First-principles data

crystal	functional	remark	transition-state energy relative to the gas-phase reactant [eV]
reaction Ru(EtCp)2* → Ru(EtCp)* + (EtCp)* on Ru(10-11)	RPBE//rev-vdW-DF2	the saddle is mainly another motion than the bond's breaking	2.00